When monoclinic CsLiHfBr4Cl2 [C2, monoclinic] is calculated with PET-MAD-S 1.6 (machine-learned potential), the E_form is -2.00 eV/atom.
When CaAl2O4 [P6322] is calculated with RPA@r2SCAN, the E_form is -3.25 eV/atom. In experiments on CaAl2O4 (amorphous), the formation enthalpy is -545 kcal/mol (298 K, glass).
When orthorhombic Ga4Al2N3P3 [C222, orthorhombic] is calculated with GGA-PBEsol, the E_form is -0.42 eV/atom.
When monoclinic Ta5W3N8 [C2/m, monoclinic] is calculated with rVV10 (remark: doubtful: it includes the strain energy of another functional's geometry), the E_form is -0.66 eV/atom.